DFT results

V2W2CN3 (Fmm2), neutral N vacancy (next to 4 V and 2 W), 24-atom supercell by DFT-PBEsol → electronic DOS in a window of about ±0.4 eV centered on the Fermi energy 0.428 states/eV per atom, spin polarization near the Fermi level 3.81 %, total magnetic moment per cell 1.247 μ_B, maximum spin magnetic moment on a single atom 0.217 μ_B
Sc8CdAg3 (C2/m) by DFT (LDA) → electronic DOS in a window of about ±0.4 eV centered on the Fermi energy 1.506 states/eV per atom
Hf3Zr2MnGaSb2 (Amm2) by LDA (VWN) → electronic DOS in a window of about ±0.4 eV centered on the Fermi energy 0.634 states/eV per atom, spin polarization near the Fermi level 15.06 %, maximum spin magnetic moment on a single atom 3.507 μ_B
Sr2ScPd7P3 (I-4m2) by HSE12s → electronic DOS in a window of about ±0.4 eV centered on the Fermi energy 0.323 states/eV per atom